DFT results

We ran MACE-MPA-0 (machine-learned potential) on NiCu2Sn2 (P-6m2, No. 187) (remark: without LO-TO splitting) and found that its highest-frequency Γ mode without LO–TO splitting is 221 cm^-1.